First-principles data

formula & symmetry & system & functional & remark & result & experimental value \\
\hline
rhombohedral ordered Mg0.5Hg0.5O & R-3m, rhombohedral & - & GGA-PBEsol & - & formation energy -1.60 eV/atom & - \\
monoclinic ordered Cd0.5Hg0.25Zn0.25S & Cm, monoclinic & - & GGA-PBEsol & doubtful & mean electronic relative permittivity 7.417; long-wavelength refractive index (mean over directions) 2.723 & - \\
Li2GeSe3 & Imm2 & -1% biaxial strain in the (001) plane & GGA-PBEsol & - & energy relative to the unstrained cell 0.633 meV/atom; mean in-plane stress, positive in tension -0.443 GPa & - \\
rhombohedral WTe2 & R3m, rhombohedral & - & rVV10 & - & lowest optical phonon at the zone centre (negative if imaginary) 116.2 cm⁻¹; mean lattice thermal conductivity at 300 K 14.17 W/(m K); lattice thermal conductivity across the c axis at 300 K 20.26 W/(m K); mean lattice thermal conductivity at 300 K with a single isotope of each element 14.54 W/(m K) & - \\
tetragonal AlGa2BSb4 & I-42m, tetragonal & - & GGA-PBEsol & without LO-TO splitting & highest zone-center phonon 523 cm-1 & - \\
trigonal Ti2Zr3TaN6 & P-3m1, trigonal & - & r2SCAN+SOC & - & calculated band gap 0.00 eV & - \\
monoclinic SrGeS2 & Pm, monoclinic & - & GGA-PBEsol & - & lowest optical phonon at the zone centre (negative if imaginary) 89.14 cm⁻¹ & - \\
orthorhombic ordered Zn0.4Cd0.6S0.2Se0.8 & Imm2, orthorhombic & - & M06 & doubtful: the k-mesh, or the interpolation on it, may be too coarse & calculated smallest direct gap 2.251 eV & - \\
PbS & P21/m & at 1.5 GPa & r²SCAN & doubtful & static dielectric constant 32.5 & PbS (rock salt, Fm-3m) at ambient pressure: static permittivity = 170 (300 K) \\
tetragonal Ga2ZnSiN4 & I-42m, tetragonal & - & r2SCAN+D3(BJ) & without LO-TO splitting & highest zone-center phonon 824 cm-1 & - \\
tetragonal AlAg8 & I4/mmm, tetragonal & - & mBEEF & - & density of states within about 0.2 eV of the Fermi level 0.266 states/eV per atom & - \\
rhombohedral ordered Mg0.8Zn0.2S0.6Se0.4 & R3m, rhombohedral & - & r²SCAN & - & formation energy -1.45 eV/atom & - \\